DFT results

SevenNet-0 (machine-learned potential) run on orthorhombic In2Ga2As3Sb [No. 42] (remark: without LO-TO splitting) finished: maximum zone-center phonon frequency (no LO-TO splitting) = 206 cm-1
PET-OMat-S (machine-learned potential) run on tetragonal FeCo2Ni [No. 123] (remark: without LO-TO splitting) finished: maximum zone-center phonon frequency (no LO-TO splitting) = 275 cm-1
PBEsol run on rhombohedral La2Pt [No. 166] (remark: without LO-TO splitting) finished: maximum zone-center phonon frequency (no LO-TO splitting) = 132 cm-1
SevenNet-l3i5 (machine-learned potential) run on trigonal K2RuCl6 [No. 164] (remark: doubtful: it relaxed to a cell whose proportions differ from the given one's by over 8%; without LO-TO splitting) finished: maximum zone-center phonon frequency (no LO-TO splitting) = 309 cm-1